DFT results

crystal, symmetry, case, method, remark, result
WC-type niobium mononitride, -, "(0001) biaxial strain, ε = -1.5%", PBEsol, -, "electronic DOS in a window of about ±0.2 eV centered on the Fermi energy 0.110 states/eV per atom; strain energy 12.48 meV atom⁻¹; average in-plane normal stress (+ tensile, − compressive) -12.33 GPa"
MoTaS3Te, P3m1, -, rev-vdW-DF2, -, electronic DOS in a window of about ±0.2 eV centered on the Fermi energy 0.463 states/eV per atom
Fe3Mn, C2/m, "+2% equibiaxial strain in (001), other strain components zero", PBE, doubtful, "electronic DOS in a window of about ±0.2 eV centered on the Fermi energy 1.336 states/eV per atom; average band velocity magnitude at EF 2.367 10⁵ m/s; spin polarisation of the electronic states near the Fermi level 5.44 %; largest single-site spin moment (m_max) 2.157 Bohr magnetons; strain energy 8.472 meV atom⁻¹; average in-plane normal stress (+ tensile, − compressive) 5.686 GPa"
NbW, Pm-3m, -, LDA, -, electronic DOS in a window of about ±0.2 eV centered on the Fermi energy 0.533 states/eV per atom; average band velocity magnitude at EF 8.925 10⁵ m/s
PtTe, -, sheet, rev-vdW-DF2, -, electronic DOS in a window of about ±0.2 eV centered on the Fermi energy 0.645 states/eV per atom
ZnGeN2 (zinc germanium nitride), P-6m2, at 12 GPa, r2SCAN+D3(BJ), -, electronic DOS in a window of about ±0.2 eV centered on the Fermi energy 0.270 states/eV per atom; average band velocity magnitude at EF 4.087 10⁵ m/s
MnFeB2, I-4m2, -, PBEsol, -, electronic DOS in a window of about ±0.2 eV centered on the Fermi energy 0.717 states/eV per atom; spin polarisation of the electronic states near the Fermi level -7.55 %; largest single-site spin moment (m_max) 1.595 Bohr magnetons
BiMn2As, P-6m2, -, r2SCAN, -, electronic DOS in a window of about ±0.2 eV centered on the Fermi energy 0.493 states/eV per atom; average band velocity magnitude at EF 4.890 10⁵ m/s; spin polarisation of the electronic states near the Fermi level -16.55 %; largest single-site spin moment (m_max) 3.568 Bohr magnetons
TaGe, F-43m, -, r2SCAN, -, electronic DOS in a window of about ±0.2 eV centered on the Fermi energy 0.687 states/eV per atom; average band velocity magnitude at EF 4.356 10⁵ m/s
In3GaBi4, Pmm2, +2.4% biaxial strain in the (100) plane, PBEsol, -, "electronic DOS in a window of about ±0.2 eV centered on the Fermi energy 0.284 states/eV per atom; strain energy 3.264 meV atom⁻¹; average in-plane normal stress (+ tensile, − compressive) 0.818 GPa"
CuLaGe, P63/mmc, -, WC, doubtful, electronic DOS in a window of about ±0.2 eV centered on the Fermi energy 0.252 states/eV per atom
ordered Sn0.25Si0.25Ge0.5, P3m1, "ε_[11-20] = -1.5%, uniaxial", LDA, -, electronic DOS in a window of about ±0.2 eV centered on the Fermi energy 0.069 states/eV per atom; strain energy 1.863 meV atom⁻¹; tension-positive uniaxial stress -1.618 GPa
W3Cu2Al4, C222, -, PBE, -, electronic DOS in a window of about ±0.2 eV centered on the Fermi energy 0.738 states/eV per atom
LaAgPbSb, P4/nmm, +3% biaxial strain in the (110) plane, PBE, -, "electronic DOS in a window of about ±0.2 eV centered on the Fermi energy 0.611 states/eV per atom; strain energy 13.17 meV atom⁻¹; average in-plane normal stress (+ tensile, − compressive) 2.410 GPa"
GeSi7, R3, -1.5% biaxial strain in the (0001) plane, PBEsol, -, "electronic DOS in a window of about ±0.2 eV centered on the Fermi energy 0.136 states/eV per atom; strain energy 4.786 meV atom⁻¹; average in-plane normal stress (+ tensile, − compressive) -2.846 GPa"
HfBaGeCl, R3m, -, revTPSS, -, electronic DOS in a window of about ±0.2 eV centered on the Fermi energy 0.606 states/eV per atom; average band velocity magnitude at EF 3.582 10⁵ m/s
ordered Ba0.25Sr0.75, Fm-3m, -, PBE, -, electronic DOS in a window of about ±0.2 eV centered on the Fermi energy 1.376 states/eV per atom; average band velocity magnitude at EF 2.338 10⁵ m/s; shear modulus (VRH average) 10.99 GPa; Hill-averaged Young's modulus 27.19 GPa; elastic tensor component C11 26.08 GPa; elastic tensor component C12 12.84 GPa
ordered HfSi0.75Ge0.25, P2/m, -, PBEsol, -, electronic DOS in a window of about ±0.2 eV centered on the Fermi energy 0.457 states/eV per atom
Ga2AlSb3Te9, -, 2D sheet, PBEsol, -, electronic DOS in a window of about ±0.2 eV centered on the Fermi energy 0.234 states/eV per atom
Hf2CS, P63/mmc, using the Ti2CS cell parameters, r2SCAN+rVV10, -, electronic DOS in a window of about ±0.2 eV centered on the Fermi energy 0.130 states/eV per atom
SnNi4Hf, F-43m, "(001) biaxial strain, ε = +2%", PBEsol, -, "electronic DOS in a window of about ±0.2 eV centered on the Fermi energy 0.902 states/eV per atom; strain energy 7.698 meV atom⁻¹; average in-plane normal stress (+ tensile, − compressive) 4.651 GPa"
ReZrS3Te, P3m1, using the MoReS3Te cell parameters, LAK, -, electronic DOS in a window of about ±0.2 eV centered on the Fermi energy 0.895 states/eV per atom
CrRb2F6, Fm-3m, "(001) biaxial strain, ε = +2%", PBE, "doubtful: the average over energy may be far from the value at the Fermi level itself, and can even change the other way", electronic DOS in a window of about ±0.2 eV centered on the Fermi energy 0.829 states/eV per atom
TiSnS3Se, P3m1, -, PBE+D3(BJ), -, electronic DOS in a window of about ±0.2 eV centered on the Fermi energy 0.605 states/eV per atom; spin polarisation of the electronic states near the Fermi level 13.07 %; largest single-site spin moment (m_max) 0.086 Bohr magnetons